Calculated properties

Within DFT (r2SCAN), Zn-doped GaP (F-43m, 6.25% of Ga sites substituted, 1.5×10²¹ cm⁻³) (neutral dopants on a regular lattice, r2SCAN cell of the dopant-free crystal, SOC off) (remark: not checked against measurements) is found to have a conduction valley offset ΔEL from the band edge (undoped host) of 0.186 eV, a change from undoped to doped in the band-edge-referenced energy of the L conduction valley of -0.018 eV, an energy of the zone-centre electron valley measured from the conduction-band edge, without doping of 0.485 eV and a change in Γ-valley energy upon doping, measured from the conduction band edge of -0.010 eV. Within PBEsol ΔSCF on r²SCAN+rVV10 geometries, a C atom (in C2H6N; bonded to 3 H and N; C-N 1.46 Å) of reacted W(NtBu)2(NMe2)2 (split into C10H24N3W (on Al and N) and C2H6N (on Al)) on clean (10-10)-oriented AlN surface (areal coverage of 0.59 per square nanometer) (remark: its lab check passed, but had no case like this; other products may be lower) is found to have a C 1s binding energy (referenced to the vacuum level of the adsorbate-free surface, calibrated to one measured line) of 289.83 eV.